Task: estimate the r2SCAN ΔSCF result for an O atom (neighbours Ga at 1.90 Å (which has 5 O), Zn at 1.99 Å (3 O), In at 2.20 Å (5 O), In at 2.22 Å (5 O); 2.56 Å from the defect) at interstitial H (charge -1; as H on metal; nearest metals Zn at 1.8 Å, In at 1.9 Å, Ga at 2.9 Å, Zn at 2.9 Å and In at 3.1 Å) in amorphous In-Ga-Zn oxide (In:Ga:Zn = 1:4:1) (remark: not checked against measurements; a learned potential made the glass; usually not the lowest form at this charge; without the cell's charged background, about 0.2 eV higher per unit of positive charge).
Answer: core-level O 1s binding-energy shift (relative to its element's mean in the defect-free film) -0.67 eV